PET-MAD-S 1.6 (machine-learned potential) run on TiTa₂Mo in Pm3̄m, #221 finished: transverse speed of sound in a polycrystal = 2.072 km/s, elastic Debye temperature = 267.9 K
PET-OMat-S (machine-learned potential) run on Nb₄Mo₂Si₃Ge in Cm, #8 finished: transverse speed of sound in a polycrystal = 3.703 km/s, elastic Debye temperature = 489.1 K
GGA-PBEsol run on Sc₂Co₃In in P6₃/mmc, #194 finished: transverse speed of sound in a polycrystal = 2.254 km/s, elastic Debye temperature = 306.8 K
GGA-PBEsol run on Ca₂FeN₂ in C2/m, #12 (remark: not the ground state) finished: transverse speed of sound in a polycrystal = 3.559 km/s, elastic Debye temperature = 480.9 K
PET-OMat-S (machine-learned potential) run on Cs₂Rh₂NiS₄ in Cmcm, #63 finished: transverse speed of sound in a polycrystal = 1.151 km/s, elastic Debye temperature = 130.3 K
HSE run on PdIn in C2/m, #12 finished: transverse speed of sound in a polycrystal = 2.115 km/s, elastic Debye temperature = 265.9 K
GGA-PBEsol run on Ti₂FeNi₉ in P4/mmm, #123 finished: transverse speed of sound in a polycrystal = 3.576 km/s, elastic Debye temperature = 532.9 K
rev-vdW-DF2 run on LiSbO₂ in P2₁/m, #11 finished: transverse speed of sound in a polycrystal = 1.787 km/s, elastic Debye temperature = 242.3 K
SevenNet-0 (machine-learned potential) run on UCo2Ni2In in P-4m2 finished: transverse speed of sound in a polycrystal = 1.605 km/s, elastic Debye temperature = 224.2 K
r²SCAN run on MgTaCo6 in P4/mmm finished: transverse speed of sound in a polycrystal = 2.829 km/s, elastic Debye temperature = 410.8 K
MACE-MPA-0+D3(BJ) (machine-learned potential) run on CdGePSb in Pc, #7, P1 order with 50% unlike pairs finished: transverse speed of sound in a polycrystal = 1.424 km/s, elastic Debye temperature = 161.4 K
SG4 run on GaAl₄P₂As₃ in I4̄m2, #119 finished: transverse speed of sound in a polycrystal = 3.421 km/s, elastic Debye temperature = 406.6 K
GGA-PBEsol run on ScPb₂TaO₆ in P2₁/c, #14 finished: transverse speed of sound in a polycrystal = 2.705 km/s, elastic Debye temperature = 381.9 K
r²SCAN run on PdNi₃ in I4/mmm, #139 finished: transverse speed of sound in a polycrystal = 2.949 km/s, elastic Debye temperature = 432.3 K
PET-MAD-S 1.6 (machine-learned potential) run on Pb₂SeS₃ in Pmc2₁, #26 finished: transverse speed of sound in a polycrystal = 1.921 km/s, elastic Debye temperature = 218.9 K
GGA-PBEsol run on Sc₂TaNbN₄O₂ in Pm, #6 finished: transverse speed of sound in a polycrystal = 3.016 km/s, elastic Debye temperature = 443.0 K
PET-MAD-S 1.6 (machine-learned potential) run on Cs₃Au₂I in C2/m, #12, C2/m order finished: transverse speed of sound in a polycrystal = 1.002 km/s, elastic Debye temperature = 89.73 K
PET-MAD-S 1.6 (machine-learned potential) run on Hf3TiC2S2 in P-3m1, P-3m1 order with 20% unlike pairs finished: transverse speed of sound in a polycrystal = 3.576 km/s, elastic Debye temperature = 483.4 K
GGA-PBEsol run on NpSbTe in P4/nmm, #129 finished: transverse speed of sound in a polycrystal = 1.925 km/s, elastic Debye temperature = 214.1 K
r²SCAN run on InAsS₃Se in P1, #1, on the lattice of InPS3Se finished: transverse speed of sound in a polycrystal = 1.728 km/s, elastic Debye temperature = 194.2 K
r²SCAN run on Cs₂AuAs in Cmcm, #63 finished: transverse speed of sound in a polycrystal = 0.982 km/s, elastic Debye temperature = 98.61 K
r²SCAN run on Al₈P₅As₃ in Amm2, #38, on the lattice of Al8P5Sb3 finished: transverse speed of sound in a polycrystal = 4.183 km/s, elastic Debye temperature = 478.3 K
LDA run on ReCoIn in I4mm, #107 finished: transverse speed of sound in a polycrystal = 2.268 km/s, elastic Debye temperature = 312.7 K
PET-OMat-S (machine-learned potential) run on LiScPdGe in P4₂22, #93 finished: transverse speed of sound in a polycrystal = 2.300 km/s, elastic Debye temperature = 301.0 K